{"formula": "alpha-quartz SiO₂", "case": "Bi replacing Si (BiSi), total magnetic moment 0 μB for q = +1 and 1 μB for q = 0", "xc": "HISS", "remark": "such barriers missed their lab check, and real ones can be far lower", "height of the crossing point above the initial-state minimum in the configuration coordinate diagram, hole capture at q = 0 [eV]": 0.35, "Marcus activation energy for hole capture by the defect in charge state 0 [eV]": 0.32}
{"formula": "β-Si₃N₄", "sg": "P6₃/m", "case": "vacancy on the Si sublattice (VSi), total magnetic moment 0 μB for q = -2 and 1 μB for q = -3", "xc": "r2SCAN", "remark": "a lower electronic state was found; one vibration describes it poorly; such barriers missed their lab check, and real ones can be far lower", "ΔEb for electron capture, q = -2 (classical, from potential energy curves along the configuration coordinate) [eV]": 0.01}
{"formula": "monoclinic HfO2", "sg": "P21/c", "case": "As on O's site, on the O site with 3 Hf neighbours at a mean 2.08 Å, net spin 0 μB at charge +3 and 1 μB at charge +2, in a metastable form at charge +3", "xc": "r2SCAN", "remark": "it has rearranged away from the named sites; one charge is never the lowest (negative U); such barriers missed their lab check, and real ones can be far lower", "ΔEb for electron capture, q = +3 (classical, from potential energy curves along the configuration coordinate) [eV]": 0.58, "Marcus barrier for conduction-band electron capture by the +3 charge state [eV]": 0.28}
{"formula": "4H-SiC", "case": "W interstitial (Wᵢ), total magnetic moment 0 μB for q = +4 and 1 μB for q = +3", "xc": "HSE06", "remark": "an unsure charge correction; such barriers missed their lab check, and real ones can be far lower", "height of the crossing point above the initial-state minimum in the configuration coordinate diagram, hole capture at q = +3 [eV]": 0.07, "Marcus activation energy for hole capture by the defect in charge state +3 [eV]": 0.07}
{"formula": "Si", "case": "Au interstitial (Auᵢ), spin state with total moment 1 μB for defect charge 0 and 0 μB for defect charge -1, metastable form of the defect at charge -1", "xc": "DD-r2SCAN", "remark": "one charge is never the lowest (negative U); such barriers missed their lab check, and real ones can be far lower", "ΔEb for electron capture, q = 0 (classical, from potential energy curves along the configuration coordinate) [eV]": 0.18, "Marcus barrier for conduction-band electron capture by the 0 charge state [eV]": 0.15}
{"formula": "monoclinic ZrO₂", "case": "Cr replacing Zr (CrZr), total magnetic moment 0 μB for q = +2 and 1 μB for q = +1", "xc": "DD-r2SCAN", "remark": "the same atoms are lower as another defect; the spin is unsure; a lower electronic state was found; the host also self-traps holes; such barriers missed their lab check, and real ones can be far lower", "height of the crossing point above the initial-state minimum in the configuration coordinate diagram, hole capture at q = +1 [eV]": 0.08, "Marcus activation energy for hole capture by the defect in charge state +1 [eV]": 0.07}
{"formula": "InGaZnO4", "sg": "P2/m", "case": "vanadium (V, which isn't a vacancy) on Ga's site, with its cations ordered, net spin 1 μB at charge +1 and 2 μB at charge 0", "xc": "r2SCAN", "remark": "the carrier changes its orbital on the way; one charge would lose its carrier to a band; such barriers missed their lab check, and real ones can be far lower", "height of the crossing point above the initial-state minimum in the configuration coordinate diagram, hole capture at q = 0 [eV]": 0.30}
{"formula": "α-Al₂O₃", "case": "P replacing Al (PAl), total magnetic moment 1 μB for q = +1 and 0 μB for q = 0", "xc": "HISS", "remark": "one charge is never the lowest (negative U); such barriers missed their lab check, and real ones can be far lower", "ΔEb for electron capture, q = +1 (classical, from potential energy curves along the configuration coordinate) [eV]": 0.73, "Marcus barrier for conduction-band electron capture by the +1 charge state [eV]": 0.81, "height of the crossing point above the initial-state minimum in the configuration coordinate diagram, hole capture at q = 0 [eV]": 1.98, "Marcus activation energy for hole capture by the defect in charge state 0 [eV]": 1.31}
{"formula": "β-Ga₂O₃", "sg": "C2/m", "case": "As replacing O (AsO), O site with Ga coordination number 3 and average bond distance 1.91 Å, supercell moment 1 μB for charge +2, 0 μB for charge +1, metastable atomic arrangement for charge +1", "xc": "r2SCAN", "remark": "one charge is never the lowest (negative U); the host also self-traps holes; such barriers missed their lab check, and real ones can be far lower", "height of the crossing point above the initial-state minimum in the configuration coordinate diagram, hole capture at q = +1 [eV]": 0.05, "Marcus activation energy for hole capture by the defect in charge state +1 [eV]": 0.04}
{"formula": "GaN", "case": "Cu replacing Ga (CuGa), total magnetic moment 3 μB for q = +1 and 2 μB for q = 0", "xc": "DD-r2SCAN", "remark": "such barriers missed their lab check, and real ones can be far lower", "height of the crossing point above the initial-state minimum in the configuration coordinate diagram, hole capture at q = 0 [eV]": 0.02, "Marcus activation energy for hole capture by the defect in charge state 0 [eV]": 0.02}
{"formula": "AlN", "case": "Sn replacing Al (SnAl), total magnetic moment 0 μB for q = +1 and 1 μB for q = 0", "xc": "r2SCAN", "remark": "one charge is never the lowest (negative U); such barriers missed their lab check, and real ones can be far lower", "height of the crossing point above the initial-state minimum in the configuration coordinate diagram, hole capture at q = 0 [eV]": 2.39}
{"formula": "Ge", "case": "Sb–vacancy complex (SbGe–VGe), total magnetic moment 1 μB for q = -2 and 0 μB for q = -3", "xc": "HSE06", "remark": "less sure for a partly filled level; depends on the cell's size; from an extrapolated curve; such barriers missed their lab check, and real ones can be far lower", "height of the crossing point above the initial-state minimum in the configuration coordinate diagram, hole capture at q = -3 [eV]": 2.15}
{"formula": "zinc-blende GaAs", "sg": "F-43m", "case": "Pt on Ga's site, net spin 1 μB at charge 0 and 0 μB at charge -1", "xc": "HSE06", "remark": "the spin is unsure; a lower electronic state was found; such barriers missed their lab check, and real ones can be far lower", "ΔEb for electron capture, q = 0 (classical, from potential energy curves along the configuration coordinate) [eV]": 1.20, "Marcus barrier for conduction-band electron capture by the 0 charge state [eV]": 0.34, "Marcus activation energy for hole capture by the defect in charge state -1 [eV]": 0.40}
{"formula": "bixbyite In₂O₃", "sg": "Ia3̄", "case": "vacancy on the O sublattice (VO), total magnetic moment 0 μB for q = +2 and 1 μB for q = +1", "xc": "r2SCAN", "remark": "one charge would lose its carrier to a band; from an extrapolated curve; such barriers missed their lab check, and real ones can be far lower", "ΔEb for electron capture, q = +2 (classical, from potential energy curves along the configuration coordinate) [eV]": 0.09, "Marcus barrier for conduction-band electron capture by the +2 charge state [eV]": 0.10}
{"formula": "sinoite (Si₂N₂O)", "case": "vacancy on the O sublattice (VO), total magnetic moment 0 μB for q = 0 and 1 μB for q = -1", "xc": "DD-r2SCAN", "remark": "from an extrapolated curve; such barriers missed their lab check, and real ones can be far lower", "ΔEb for electron capture, q = 0 (classical, from potential energy curves along the configuration coordinate) [eV]": 0.04}